DFT results

According to DFT-r2SCAN, monoclinic LuSiBO₅ (P2₁/c, monoclinic) has a crystallographic density D_x of 5.93 g/cm³, an energy relative to competing phases of 74 meV atom⁻¹ and a cohesive energy (E_coh) of 6.82 eV/atom.
At the DFT-r2SCAN level, trigonal Ni₃GeSi₅ (P3̄m1, trigonal) shows a crystallographic density D_x of 5.35 g/cm³, an energy relative to competing phases of 37 meV atom⁻¹, a cohesive energy (E_coh) of 4.88 eV/atom and an electronic density of states at the Fermi level N(E_F) of 0.28 per eV per atom.
At the DFT-r2SCAN level, monoclinic NdBi₁₁SbOSe₇ (Cm, monoclinic) shows a crystallographic density D_x of 7.89 g/cm³, an energy relative to competing phases of 84 meV atom⁻¹ and an electronic density of states at the Fermi level N(E_F) of 0.15 per eV per atom.
According to DFT-r2SCAN, orthorhombic Au₄Ga₂Ge₇ (Amm2, orthorhombic) has a crystallographic density D_x of 8.59 g/cm³, an energy relative to competing phases of 91 meV atom⁻¹, a cohesive energy (E_coh) of 3.56 eV/atom and an electronic density of states at the Fermi level N(E_F) of 0.28 per eV per atom.
According to r2SCAN+rVV10, hexagonal CsSc₁₂Ga₆Te₁₂ (P6̄2m, hexagonal) has a crystallographic density D_x of 4.95 g/cm³, an energy relative to competing phases of 44 meV atom⁻¹, a cohesive energy (E_coh) of 4.39 eV/atom and an electronic density of states at the Fermi level N(E_F) of 0.39 per eV per atom.
According to DFT-r2SCAN, tetragonal Be₃WN₄ (I4̄2m, tetragonal) has a crystallographic density D_x of 6.18 g/cm³, an energy relative to competing phases of 16 meV atom⁻¹ and a cohesive energy (E_coh) of 5.76 eV/atom.
At the r2SCAN+rVV10 level, Li7Ga9S16 (P1) shows a crystallographic density D_x of 3.05 g/cm³, an energy relative to competing phases of 54 meV atom⁻¹ and a cohesive energy (E_coh) of 3.83 eV/atom.
At the r2SCAN+rVV10 level, CaPb2MgTe2O12 (Cmm2) shows a crystallographic density D_x of 6.81 g/cm³, an energy relative to competing phases of 28 meV atom⁻¹ and a cohesive energy (E_coh) of 4.35 eV/atom.
At the DFT-r2SCAN level, trigonal Hf₂Ta₄C₅ (P3₁12, trigonal) shows a crystallographic density D_x of 13.83 g/cm³, an energy relative to competing phases of 6 meV atom⁻¹, a cohesive energy (E_coh) of 8.37 eV/atom and an electronic density of states at the Fermi level N(E_F) of 0.16 per eV per atom.
According to DFT-r2SCAN, rhombohedral Pb₅Ru₈O₂₆ (R3̄m, rhombohedral) has a crystallographic density D_x of 7.14 g/cm³, an energy relative to competing phases of 17 meV atom⁻¹, a cohesive energy (E_coh) of 4.69 eV/atom and an electronic density of states at the Fermi level N(E_F) of 0.15 per eV per atom.
At the r2SCAN+rVV10 level, CsHf8GaSi5Te2 (Amm2) shows a crystallographic density D_x of 9.79 g/cm³, an energy relative to competing phases of 96 meV atom⁻¹, a cohesive energy (E_coh) of 5.90 eV/atom and an electronic density of states at the Fermi level N(E_F) of 0.37 per eV per atom.
At the DFT-r2SCAN level, tetragonal Co₃WN₄ (I4̄2m, tetragonal) shows a crystallographic density D_x of 7.70 g/cm³, an energy relative to competing phases of 69 meV atom⁻¹ and a cohesive energy (E_coh) of 5.27 eV/atom.